Calculated properties

The (100) surface of Tm(OH)2Cl (space group P21/m) (ending in O over H, from the bulk band edges) was studied in HSE06 (remark: 4f levels left out), where its EA equals 1.76 eV.

The (21-30) surface of YInO3 (space group P63cm) (ending in half a plane of O over 0.5 In (out of YInO), half a plane of O, YIn0.5O2 (out of YInO3) and YInO3, from the bulk band edges) was studied in HSE06, where its EA equals 2.93 eV.